Relaxed structures from a DFT study of In on Sn's site next to N on O's site in SnO (P4/nmm)

They can include metastable forms, forms that only their symmetry keeps from distorting, and reference structures, such as a clean host or a free molecule. Many lattices were held, and may come from another functional. Learned potentials proposed many of the starting structures, and made any amorphous part.

A supercell with the defect (1 In, 1 N, 35 O and 35 Sn atoms, charge -1, net moment 1 μB), relaxed in r2SCAN:
72
Lattice="-3.8079 3.8079 -9.8774 11.4238 0 0 -3.8079 -11.4238 0" pbc="T T T"
O -4.769 -6.737 -9.873
O -0.955 -6.65 -9.862
O -1.032 -2.937 -9.865
O -2.907 -0.931 -9.851
O 4.795 2.929 -9.852
O -2.91 -4.821 -9.837
O 4.768 -0.971 -9.838
O -1.009 1.054 -9.832
Sn 0.924 -2.783 -8.779
Sn 0.945 0.889 -8.779
Sn -6.671 -6.666 -8.731
Sn -2.864 -6.725 -8.729
Sn 0.959 -6.597 -8.736
Sn 4.775 -2.877 -8.74
Sn -2.865 -2.841 -8.737
Sn -2.873 0.951 -8.738
Sn 4.762 0.964 -8.734
Sn -4.764 -8.56 -6.09
Sn -0.933 -8.553 -6.085
Sn 2.85 -8.571 -6.078
Sn -0.956 -4.762 -6.084
Sn 2.855 -4.75 -6.107
Sn 6.678 -4.771 -6.071
Sn -0.936 -0.957 -6.086
Sn 2.854 -0.952 -6.088
Sn 6.66 -0.961 -6.09
O -2.845 -8.56 -4.957
O 0.97 -8.559 -4.895
O 4.742 -8.562 -4.92
O -0.93 -6.658 -4.913
O 6.652 -6.673 -4.907
O 2.855 -6.65 -4.947
O -2.852 -4.771 -4.898
O 0.954 -4.756 -4.949
O 4.766 -4.756 -4.935
O -0.94 -2.859 -4.936
O 2.852 -2.859 -4.932
O 6.669 -2.855 -4.928
O 0.961 -0.953 -4.915
O 4.746 -0.971 -4.931
O -2.84 -0.945 -4.947
O 6.655 0.937 -4.93
O -0.947 0.961 -4.938
O 2.864 0.961 -4.945
Sn -2.849 -6.673 -3.754
Sn 0.981 -6.633 -3.759
Sn 4.74 -6.646 -3.763
Sn 0.973 -2.879 -3.761
Sn 4.75 -2.874 -3.768
Sn -2.85 -2.85 -3.765
Sn 4.76 0.943 -3.768
Sn 0.958 0.964 -3.785
Sn 8.571 0.95 -3.78
Sn -0.934 -8.6 -1.156
Sn 6.672 -8.552 -1.178
In 2.894 -4.753 -1.208
Sn 2.836 -0.975 -1.155
Sn 6.695 -0.937 -1.164
Sn 10.453 -0.922 -1.158
Sn 2.818 -8.564 -1.143
Sn -0.955 -4.757 -1.147
Sn 6.623 -4.766 -1.143
O 4.749 -8.545 -0.077
O 4.791 -0.972 -0.077
O 6.664 -10.408 -0.006
O -2.797 -8.605 -0.018
O -0.944 -6.679 -0.041
O 6.73 -6.736 -0.006
N 4.788 -4.756 -0.023
O 6.756 -2.798 -0.041
O 10.431 -2.836 -0.039
O 0.878 -0.927 -0.004

A supercell with the defect (1 In, 1 N, 35 O and 35 Sn atoms, charge -1, net moment 1 μB), relaxed in HSE06:
72
Lattice="-3.8079 3.8079 -9.8774 11.4238 0 0 -3.8079 -11.4238 0" pbc="T T T"
O -4.771 -6.736 -9.876
O -0.955 -6.651 -9.862
O -1.034 -2.938 -9.866
O -2.903 -0.93 -9.855
O 4.795 2.928 -9.853
O -2.91 -4.821 -9.837
O 4.767 -0.973 -9.844
O -1.01 1.058 -9.829
Sn 0.925 -2.785 -8.781
Sn 0.946 0.891 -8.781
Sn -6.672 -6.663 -8.74
Sn -2.865 -6.725 -8.739
Sn 0.958 -6.599 -8.744
Sn 4.773 -2.873 -8.749
Sn -2.866 -2.846 -8.744
Sn -2.877 0.955 -8.743
Sn 4.761 0.959 -8.743
Sn -4.763 -8.561 -6.082
Sn -0.931 -8.552 -6.077
Sn 2.851 -8.571 -6.07
Sn -0.954 -4.764 -6.076
Sn 6.68 -4.77 -6.065
Sn 2.856 -4.75 -6.107
Sn -0.934 -0.956 -6.075
Sn 2.853 -0.951 -6.081
Sn 6.662 -0.962 -6.082
O -2.844 -8.558 -4.96
O 2.857 -6.647 -4.952
O 0.956 -4.757 -4.952
O 0.973 -8.558 -4.892
O 4.74 -8.563 -4.917
O -0.925 -6.657 -4.908
O 6.649 -6.672 -4.908
O -2.851 -4.772 -4.898
O 4.767 -4.753 -4.942
O -0.936 -2.861 -4.934
O 2.851 -2.86 -4.938
O 6.67 -2.855 -4.926
O 0.962 -0.955 -4.91
O 4.744 -0.975 -4.933
O -2.837 -0.947 -4.947
O 6.654 0.934 -4.929
O -0.945 0.961 -4.936
O 2.865 0.962 -4.945
Sn -2.85 -6.673 -3.762
Sn 0.983 -6.634 -3.77
Sn 4.741 -6.645 -3.777
Sn -2.848 -2.852 -3.772
Sn 0.975 -2.881 -3.772
Sn 4.75 -2.874 -3.783
Sn 4.76 0.942 -3.775
Sn 8.57 0.949 -3.785
Sn 0.959 0.965 -3.79
Sn 6.67 -8.55 -1.17
In 2.89 -4.753 -1.163
Sn 6.694 -0.939 -1.156
Sn -0.935 -8.598 -1.149
Sn 2.82 -8.568 -1.137
Sn -0.957 -4.757 -1.142
Sn 6.616 -4.767 -1.14
Sn 2.837 -0.973 -1.148
Sn 10.452 -0.921 -1.15
O 4.747 -8.547 -0.076
O 4.791 -0.97 -0.078
O 6.665 -10.406 -0.008
O -2.797 -8.6 -0.022
O -0.941 -6.676 -0.039
O 6.726 -6.734 -0.005
N 4.784 -4.755 -0.019
O 6.754 -2.799 -0.042
O 10.431 -2.84 -0.038
O 0.875 -0.928 -0.002

A supercell with the defect (1 In, 1 N, 35 O and 35 Sn atoms, charge -1, net moment 1 μB), relaxed in PBEsol:
72
Lattice="-3.8079 3.8079 -9.8774 11.4238 0 0 -3.8079 -11.4238 0" pbc="T T T"
O -0.955 -6.648 -9.86
O -1.029 -2.931 -9.86
O -2.907 -4.818 -9.831
O 4.767 -0.972 -9.84
O -2.906 -0.93 -9.844
O -1.006 1.049 -9.826
O 4.793 2.929 -9.847
Sn 0.927 -2.782 -8.771
Sn 0.951 0.889 -8.774
Sn -6.671 -6.665 -8.725
Sn -2.866 -6.729 -8.721
Sn 0.959 -6.593 -8.725
Sn 4.776 -2.878 -8.733
Sn -2.866 -2.841 -8.724
Sn -2.874 0.952 -8.726
Sn 4.761 0.964 -8.727
Sn -4.766 -8.563 -6.101
Sn -0.933 -8.552 -6.095
Sn 2.849 -8.571 -6.085
Sn -0.957 -4.763 -6.091
Sn 6.678 -4.77 -6.08
Sn 2.855 -4.75 -6.112
Sn -0.933 -0.956 -6.094
Sn 2.85 -0.956 -6.097
Sn 6.659 -0.958 -6.099
O -2.845 -8.561 -4.961
O 0.968 -8.561 -4.896
O 4.743 -8.565 -4.921
O -0.933 -6.659 -4.914
O 2.855 -6.651 -4.947
O 6.651 -6.674 -4.914
O -2.853 -4.771 -4.897
O 0.953 -4.758 -4.947
O 4.768 -4.754 -4.934
O -0.942 -2.859 -4.939
O 2.851 -2.86 -4.93
O 6.67 -2.852 -4.932
O 0.961 -0.954 -4.912
O 4.744 -0.971 -4.934
O -2.838 -0.942 -4.949
O 6.652 0.937 -4.928
O -0.945 0.96 -4.937
O 2.862 0.961 -4.95
Sn 4.741 -6.646 -3.755
Sn 4.752 -2.873 -3.758
Sn -2.851 -2.848 -3.76
Sn 4.755 0.942 -3.762
Sn 0.959 0.966 -3.778
Sn 8.571 0.95 -3.772
Sn -2.853 -6.675 -3.749
Sn 0.978 -6.635 -3.749
Sn 0.97 -2.882 -3.749
Sn -0.93 -8.601 -1.166
Sn 6.673 -8.553 -1.19
Sn -0.951 -4.757 -1.153
In 2.895 -4.752 -1.213
Sn 6.625 -4.768 -1.151
Sn 2.835 -0.982 -1.161
Sn 6.699 -0.932 -1.174
Sn 10.452 -0.92 -1.167
Sn 2.816 -8.561 -1.146
O 4.75 -8.542 -0.074
O 4.793 -0.975 -0.078
O -0.96 -10.544 0
O 6.663 -10.409 -0.007
O -2.798 -8.604 -0.022
O -0.943 -6.68 -0.04
O 6.727 -6.735 -0.008
N 4.79 -4.756 -0.023
O 6.753 -2.798 -0.047
O 10.431 -2.835 -0.038
O 0.881 -0.929 -0.004

A supercell with the defect (1 In, 1 N, 35 O and 35 Sn atoms, charge -1, net moment 1 μB), relaxed in RPBE:
72
Lattice="-3.8079 3.8079 -9.8774 11.4238 0 0 -3.8079 -11.4238 0" pbc="T T T"
O -0.956 -6.649 -9.851
O -1.036 -2.928 -9.861
O 2.919 -2.936 -9.869
O -2.911 -4.825 -9.813
O 4.765 -0.98 -9.834
O -2.908 -0.922 -9.838
O -1.004 1.054 -9.801
O 4.797 2.937 -9.834
Sn -6.67 -6.666 -8.703
Sn -2.868 -6.74 -8.694
Sn 0.961 -6.583 -8.698
Sn 4.782 -2.881 -8.702
Sn -2.863 -2.834 -8.696
Sn 0.92 -2.781 -8.744
Sn 0.957 0.887 -8.746
Sn -2.879 0.952 -8.693
Sn 4.76 0.962 -8.701
Sn -4.768 -8.566 -6.133
Sn -0.927 -8.552 -6.127
Sn 2.843 -8.571 -6.11
Sn -0.959 -4.765 -6.122
Sn 6.679 -4.771 -6.108
Sn 2.854 -4.742 -6.137
Sn -0.934 -0.95 -6.118
Sn 2.847 -0.964 -6.125
Sn 6.663 -0.956 -6.13
O -2.841 -8.561 -4.976
O 2.854 -6.645 -4.953
O 0.947 -4.753 -4.953
O -0.951 -2.859 -4.95
O 2.865 0.957 -4.963
O 0.967 -8.562 -4.888
O 4.735 -8.567 -4.928
O -0.932 -6.66 -4.916
O 6.649 -6.682 -4.919
O -2.855 -4.777 -4.897
O 4.773 -4.751 -4.933
O 2.85 -2.861 -4.917
O 6.68 -2.849 -4.942
O 0.957 -0.954 -4.91
O 4.746 -0.975 -4.946
O -2.837 -0.933 -4.948
O 6.648 0.935 -4.928
O -0.944 0.968 -4.932
Sn 0.964 0.969 -3.76
Sn -2.853 -6.68 -3.729
Sn 0.976 -6.631 -3.723
Sn 4.737 -6.646 -3.732
Sn 0.965 -2.884 -3.719
Sn 4.76 -2.87 -3.733
Sn -2.849 -2.848 -3.74
Sn 4.753 0.935 -3.741
Sn 8.567 0.956 -3.746
In 2.9 -4.745 -1.26
Sn -0.921 -8.601 -1.187
Sn 2.808 -8.563 -1.165
Sn 6.675 -8.547 -1.214
Sn -0.949 -4.758 -1.173
Sn 6.623 -4.775 -1.166
Sn 2.834 -0.995 -1.183
Sn 6.706 -0.928 -1.198
Sn 10.448 -0.92 -1.189
O 4.743 -8.539 -0.083
O 6.764 -2.798 -0.056
O 4.799 -0.98 -0.088
O -0.96 -10.556 -0.005
O 6.666 -10.399 -0.007
O -2.788 -8.602 -0.023
O -0.935 -6.678 -0.038
N 4.793 -4.756 -0.014
O 10.421 -2.837 -0.04
O 0.872 -0.933 -0.003
